Pd2TeSeS2 (space group P1), P1 order with 44% unlike pairs | Hartree-Fock (remark: doubtful: it includes the strain energy of another functional's geometry) | energy relative to the P21 order 2.306 meV/atom